tetragonal Ba122(101) [I4/mmm], 7.6-Å-thick slab
functional: DFT-PBE
remark: doubtful
DOS near E_F (about ±0.2 eV): 1.035 states/eV per atom

Heusler TiCo2Sn, Ni_{Co}, 6.25% Ni doping
functional: DFT-PBEsol
a-axis length: 6.003 Å
average nearest-neighbor distance at the 8-coordinate dopant site: 2.595 Å
lattice volume change on a per-atom basis: -0.019 %